{"compound": "Ga4SeS2Te3", "space_group": "Cm", "method": "SevenNet-0 (machine-learned potential)", "remark": "doubtful: it includes the strain energy of another functional's geometry", "formation energy referenced to the Cm phases of Ga₄Se₃Te₃ and Ga₄S₃Te₃ [meV per atom]": 10.17}